Calculated properties

Within r2SCAN, Fe in an interstitial position (Feᵢ) in tetragonal zirconium oxide is found to have a d_NN(Fe–O) at q = +6 of 1.77 angstrom, a d_NN(Fe–O) at q = +4 of 1.79 angstrom and a d_NN(Fe–O) at q = 0 of 2.06 angstrom. A Fe-for-Ga substitution (FeGa) in corundum-type gallia was studied in r2SCAN (remark: this charge state isn't settled), where its d_NN(Fe–O) at q = +1 equals 1.83 angstrom and its displacement of Fe from the lattice site in charge state +1 equals 0.06 angstrom.